r²SCAN+rVV10 gives Lu2BiThO4 in P4/mmm a ΔHf of -3.38 eV atom⁻¹. DFT (r2SCAN) predicts that Ni₃GeSb in P6̄m2, No. 187 has a ΔHf of -0.24 eV atom⁻¹. DFT (r2SCAN) gives Cs₂NaBP₂ in Immm, No. 71 a ΔHf of -0.49 eV atom⁻¹. DFT (r2SCAN) predicts that LiGa2 in P4/mmm has a ΔHf of -0.17 eV atom⁻¹. r²SCAN+U predicts that CuNi₂FeO₄ in Cmmm, No. 65 has a ΔHf of -1.14 eV atom⁻¹. DFT-PBEsol gives Cs₂ZrF₆ (cesium hexafluorozirconate) in Fm3̄m, No. 225 a ΔHf of -3.41 eV atom⁻¹. DFT (r2SCAN) predicts that TiMoNi₆ in P6̄m2, No. 187 has a ΔHf of -0.23 eV atom⁻¹. hybrid DFT (HSE06) gives K₂Mg(CO₃)₂ (potassium magnesium carbonate) in R3̄m, No. 166 a ΔHf of -1.96 eV atom⁻¹.